We ran DFT-PBEsol on ZrSrO<sub>2</sub>Se (P4mm, #99) and found that its electron effective mass is 0.45 electron masses.